DFT results

Q: What does r²SCAN+rVV10 give for I4$_{1}$/amd tin(101) deposited on P$\bar{6}$m2 indium monoselenide (0001) (remark: this method failed a lab check: work of separation)?
A: The work of separation W$_{sep}$ is 0.33 J m-2.

Task: estimate the r²SCAN+rVV10 result for P4/mbm Mo$_{3}$B$_{2}$(201) deposited on Fm$\bar{3}$m magnesium oxide (100).
Answer: smallest cross-interface atomic separation 2.37 Å and dipole-induced potential shift at the interface 1.75 eV

Q: What does r²SCAN+rVV10 give for Fm$\bar{3}$m Co$_{2}$FeAl(111) deposited on R$\bar{3}$ chromium(III) chloride (0001)?
A: The smallest cross-interface atomic separation is 2.28 Å and the dipole-induced potential shift at the interface is -1.60 eV.

Q: What does r²SCAN+rVV10 give for Pnma copper antimony disulfide (001) deposited on P$\bar{4}$m2 Ga$_{2}$AsP(001) [zincblende (100)]?
A: The work of separation W$_{sep}$ is 0.87 J m-2, the smallest cross-interface atomic separation is 2.23 Å and the dipole-induced potential shift at the interface is -0.24 eV.

Q: What does r²SCAN+rVV10 with HSE06 band edges give for a vertical molybdenum disulfide/zirconium trisulfide heterostructure of monolayers (remark: this method failed a lab check: barrier for holes)?
A: The valence band offset E$_{v}$(ZrS$_{3}$) − E$_{v}$(MoS$_{2}$) is -0.377 eV.

Q: What does r²SCAN+rVV10 with HSE06 band edges give for CuPd(110) on SiO2(001) (α-cristobalite structure)?
A: The n-type barrier height is 3.64 eV.

Task: estimate the r²SCAN result for ditantalum silicide/AlGaN$_{2}$(0001).
Answer: interface energy 1.68 J m-2

Q: What does r²SCAN+rVV10 with HSE06 band edges give for I$\bar{4}$2d CuBSe$_{2}$(110) with a Fm$\bar{3}$m magnesium sulfide (100) overlayer?
A: The valence band offset E$_{v}$(MgS) − E$_{v}$(CuBSe$_{2}$) is -1.47 eV and the conduction band offset E$_{c}$(MgS) − E$_{c}$(CuBSe$_{2}$) is 0.02 eV.

Q: What does r²SCAN+rVV10 give for Pmc2$_{1}$ AlInN$_{2}$(010) [wurtzite (10-10)] deposited on 4H silicon carbide (11$\bar{2}$0)?
A: The work of separation W$_{sep}$ is 2.75 J m-2, the smallest cross-interface atomic separation is 1.59 Å and the dipole-induced potential shift at the interface is -0.89 eV.

Q: What does r²SCAN+rVV10 give for F$\bar{4}$3m indium antimonide (100) deposited on Pnma bismuth trifluoride (010)?
A: The work of separation W$_{sep}$ is 0.44 J m-2, the smallest cross-interface atomic separation is 2.16 Å and the dipole-induced potential shift at the interface is -0.60 eV.

Task: estimate the r²SCAN+rVV10 result for I41md NbP(103) on I-42m Cu2ZnGeSe4(101) (remark: this method failed a lab check: work of separation).
Answer: work of separation W$_{sep}$ 1.09 J m-2

Q: What does r²SCAN give for Sb substituting for Ge at the TiGe$_{2}$(010)/Ge(001) interface (1.24×10¹⁴ atoms/cm²) (remark: the Fermi level reaches a band edge; an idealized interface; this method failed its lab check)?
A: The Schottky barrier height change for electrons relative to the clean interface is -0.05 eV.

Task: estimate the r²SCAN with HSE06 band edges result for LaIr5 on SiGe(001) (remark: this method failed its lab check).
Answer: n-type barrier height 0.55 eV and p-type barrier height 0.48 eV

Task: estimate the HSE06 + spin-orbit coupling result for an In$_{0.125}$Ga$_{0.875}$As$_{0.9375}$P$_{0.0625}$/Al$_{0.6875}$Ga$_{0.3125}$As$_{0.75}$P$_{0.25}$ heterostructure (substrate: GaAs(110)).
Answer: conduction band offset E$_{c}$(Al$_{0.6875}$Ga$_{0.3125}$As$_{0.75}$P$_{0.25}$) − E$_{c}$(In$_{0.125}$Ga$_{0.875}$As$_{0.9375}$P$_{0.0625}$) 0.278 eV, valence band offset E$_{v}$(In$_{0.125}$Ga$_{0.875}$As$_{0.9375}$P$_{0.0625}$) − E$_{v}$(Al$_{0.6875}$Ga$_{0.3125}$As$_{0.75}$P$_{0.25}$) 0.509 eV, theoretical band gap of In$_{0.125}$Ga$_{0.875}$As$_{0.9375}$P$_{0.0625}$ 1.176 eV and theoretical band gap of Al$_{0.6875}$Ga$_{0.3125}$As$_{0.75}$P$_{0.25}$ 1.962 eV

Task: estimate the r²SCAN+rVV10 with HSE06 band edges result for F-43m GaAs(110) on F-43m AlP(110) (remark: this method missed its lab check).
Answer: conduction band offset E$_{c}$(GaAs) − E$_{c}$(AlP) 0.24 eV

Task: estimate the r²SCAN result for S substituting for Si at the WSi$_{2}$(110)/Si(001) interface (0.56×10¹⁴ atoms/cm²) (remark: the reference site may not be converged; an idealized interface; this method failed its lab check).
Answer: solute segregation energy ΔE$_{seg}$ referenced to a bulk-like site in Si -2.31 eV and dopant energy at the interface relative to that in bulk WSi$_{2}$ -2.53 eV